Simulation summary

When a 6-atom copper cluster adsorbed on the α-cristobalite SiO₂(101) surface bearing 2.4 trimethylsiloxy and 2.4 OH groups per nm² (best structure from the search, no reaction with the substrate) is calculated with rev-vdW-DF2 (remark: the same calculation in r2SCAN+rVV10 missed its lab check; an atom lies within the surface; may include a change of the surface itself; includes the cost of raising sunken adatoms to the surface), the binding energy per atom against isolated adatoms (positive if bound) is 1.62 eV and the energy to detach one atom as an isolated adatom is 2.45 eV.

When a 3-atom Pd cluster on bare AlN(10-10) (lowest form found, unreacted with the surface) is calculated with rev-vdW-DF2 (remark: the same calculation in r2SCAN+rVV10 missed its lab check), the binding energy per atom against isolated adatoms (positive if bound) is 0.22 eV, the energy to detach one atom as an isolated adatom is 0.31 eV, the energy per atom relative to the bulk metal is 0.97 eV and the binding energy per atom against free atoms (positive if bound) is 3.05 eV.

We ran r2SCAN+rVV10 on 3-atom Ir cluster on the clean buckled-dimer Si(100)-p(2×2) surface (most stable structure found, including reactions with the surface) (remark: this method missed its lab check; an atom lies within the surface; includes the cost of raising sunken adatoms to the surface; it reacts with the surface, and a lower structure may well be missing) and found that its binding energy per atom against isolated adatoms (positive if bound) is 1.17 eV.

We ran PBEsol on a 3-atom Ag cluster on Ru(0001), with a full layer of H in fcc hollows (lowest form found, unreacted with the surface) (remark: the same calculation in r2SCAN+rVV10 missed its lab check) and found that its binding energy per atom against isolated adatoms (positive if bound) is 0.32 eV, its energy to detach one atom as an isolated adatom is 0.70 eV, its energy per atom relative to the bulk metal is 0.80 eV and its binding energy per atom against free atoms (positive if bound) is 2.29 eV.